{"compound": "Hg2ZnTe3", "space_group": "Imm2", "system": "-0.75% uniaxial strain along [100]", "method": "Stillinger-Weber (force field)", "cell volume per atom [A^3/atom]": 32}
{"compound": "GeAsSe", "system": "2D slab", "method": "GGA-PBEsol", "CBM depth below vacuum [eV]": 3.8}